DFT results

Task: estimate the OFR2 result for LaZrCo2Si2 (P-3m1, No. 164) (-3% biaxial strain in the (0001) plane, other dimensions held).
Answer: DOS near EF (about ±0.2 eV) 0.838 states/eV per atom

Task: estimate the DFT (PBEsol) result for Au3In2Sn (R32, No. 155).
Answer: DOS near EF (about ±0.2 eV) 0.391 states/eV per atom, elastic stiffness coefficient c11 73.26 GPa, elastic stiffness coefficient c12 81.95 GPa, elastic stiffness coefficient c13 80.72 GPa, elastic stiffness coefficient c33 113.5 GPa and elastic stiffness coefficient c44 -5.59 GPa

Q: What does optB86b-vdW give for TiCuAl2 (R3m, No. 160)?
A: The DOS near EF (about ±0.2 eV) is 0.429 states/eV per atom.

Q: What does rVV10 give for MnGa2O4 (P-3m1) (remark: not the ground state)?
A: The DOS near EF (about ±0.2 eV) is 0.282 states/eV per atom, the spin polarization near the Fermi level is 80.18 % and the maximum local spin moment is 4.099 Bohr magnetons.
Measurements on MnGa2O4 (cubic, Fd-3m) find an ordered moment of 3.6 μB (for Mn, 4.2 K).

Task: estimate the DFT-LDA result for Hf4C3N (Cmmm, No. 65).
Answer: DOS near EF (about ±0.2 eV) 0.169 states/eV per atom

Q: What does HSE06 hybrid DFT give for HfWB2 (Amm2, No. 38)?
A: The DOS near EF (about ±0.2 eV) is 0.128 states/eV per atom.

Task: estimate the DFT (PBEsol) result for PtPd2In (P4/mmm, No. 123).
Answer: DOS near EF (about ±0.2 eV) 0.816 states/eV per atom, Fermi-surface average of vF 3.626 10⁵ m/s, polycrystalline shear modulus in the Voigt-Reuss-Hill approximation 58.11 GPa, E_Hill 158.3 GPa, elastic stiffness coefficient c11 237.9 GPa and elastic stiffness coefficient c12 164.0 GPa

Q: What does WC give for MgRh2In (P4/mmm, No. 123)?
A: The DOS near EF (about ±0.2 eV) is 0.356 states/eV per atom and the Fermi-surface average of vF is 6.319 10⁵ m/s.

Q: What does r2SCAN meta-GGA give for MgRhCu2 (I-4m2, No. 119) (on the lattice of MgAgCu2)?
A: The DOS near EF (about ±0.2 eV) is 0.548 states/eV per atom, the Fermi-surface average of vF is 4.625 10⁵ m/s, the directionally averaged bare plasma frequency is 5.046 eV, the intraband plasma frequency ωp (E ∥ ab) is 4.885 eV, the unscreened plasma frequency along c is 5.354 eV and the direction-averaged ρλ is 10.41 10⁻¹⁶ Ω m².

Task: estimate the r2SCAN meta-GGA result for TaRu3Ge2 (P4/mmm, No. 123) (-0.8% uniaxial strain along [001]).
Answer: DOS near EF (about ±0.2 eV) 0.540 states/eV per atom and uniaxial tensile stress (negative in compression) -1.888 GPa

Task: estimate the SCAN result for TaRu2Al (Fm-3m) (on the lattice of TaCo2Al).
Answer: DOS near EF (about ±0.2 eV) 0.030 states/eV per atom

Task: estimate the r²SCAN+rVV10 result for MgNb2Ni3 (P4/mmm, No. 123) (-0.8% biaxial strain in the (001) plane).
Answer: DOS near EF (about ±0.2 eV) 0.649 states/eV per atom

Task: estimate the r2SCAN meta-GGA result for HgTe (P63/mmc).
Answer: DOS near EF (about ±0.2 eV) 0.414 states/eV per atom and Fermi-surface average of vF 6.388 10⁵ m/s

Q: What does DFT (PBEsol) give for IrNiSi2 (Pmn21, No. 31)?
A: The DOS near EF (about ±0.2 eV) is 0.171 states/eV per atom, the polycrystalline shear modulus in the Voigt-Reuss-Hill approximation is 108.0 GPa, the E_Hill is 276.2 GPa, the isotropic Poisson ratio (VRH) is 0.279, the aggregate compressional wave velocity VP is 6.021 km/s and the vt (polycrystal) is 3.334 km/s.

Task: estimate the DFT (PBEsol) result for B19 TiPt (Pmma) (+4.5% uniaxial strain along [001], other dimensions held).
Answer: DOS near EF (about ±0.2 eV) 0.962 states/eV per atom, Fermi-surface average of vF 3.465 10⁵ m/s, strain energy per atom 29.62 meV/atom and uniaxial tensile stress (negative in compression) 12.98 GPa

Task: estimate the r²SCAN+SOC result for ZrTa2Ru3 (P4/mmm, No. 123).
Answer: DOS near EF (about ±0.2 eV) 0.755 states/eV per atom

Q: What does optB88-vdW give for RuPtNiSi3 (R3m, No. 160)?
A: The DOS near EF (about ±0.2 eV) is 0.600 states/eV per atom.

Q: What does PBEsol+SOC give for TaW4Mo (Cmm2)?
A: The DOS near EF (about ±0.2 eV) is 0.424 states/eV per atom.

Q: What does v2-sregTM give for SnSTe (P-6m2, No. 187) (on the lattice of TiSTe)?
A: The DOS near EF (about ±0.2 eV) is 0.455 states/eV per atom.

Task: estimate the HSE06 hybrid DFT result for SrNiSi (P4/nmm, No. 129) (+1% biaxial strain in the (001) plane).
Answer: DOS near EF (about ±0.2 eV) 0.543 states/eV per atom, strain energy per atom 1.667 meV/atom and average in-plane stress (tensile positive) 0.622 GPa

Q: What does r2SCAN meta-GGA give for MoGe (P213, No. 198)?
A: The DOS near EF (about ±0.2 eV) is 0.686 states/eV per atom.

Task: estimate the r2SCAN meta-GGA result for PdAuIn2 (P-3m1, No. 164) (-3% biaxial strain in the (0001) plane).
Answer: DOS near EF (about ±0.2 eV) 0.469 states/eV per atom, Fermi-surface average of vF 8.559 10⁵ m/s, strain energy per atom 12.87 meV/atom and average in-plane stress (tensile positive) -2.587 GPa

Q: What does r²SCAN+rVV10 give for CrNbC2 (Pmm2, No. 25)?
A: The DOS near EF (about ±0.2 eV) is 0.757 states/eV per atom and the Fermi-surface average of vF is 2.680 10⁵ m/s.

Q: What does optPBE-vdW give for dihafnium sulfide (Hf2S) (P63/mmc, No. 194) (-1.2% uniaxial strain along [11-20]) (remark: doubtful)?
A: The DOS near EF (about ±0.2 eV) is 0.491 states/eV per atom.